Simulation summary

## *CH3CH2I → *CH2CH2I + *H on Mo(110) predosed with bromine to 5.3 atoms nm⁻², periodic surface cell of 1.12 square nanometres
harmonic transition-state theory on optB88-vdW//rev-vdW-DF2 results
remark: the same calculation in rev-vdW-DF2 missed its lab check on clean surfaces' barriers; the layer rearranges into a higher form than its reference, and a lower one may exist; an adsorbed state may be short-lived; the saddle is mainly another motion than the bond's breaking; further bonds break past the saddle
log10 of the reverse rate constant in s⁻¹ at 300 °C, per site at unit coverages: 12.9